Computed values

r2SCAN meta-GGA gives SrRh2SiP (space group I4mm, tetragonal) a closest Rh–Si contact distance of 2.38 angstrom, a closest Rh–P contact distance of 2.39 angstrom and a closest Sr–P contact distance of 3.18 angstrom.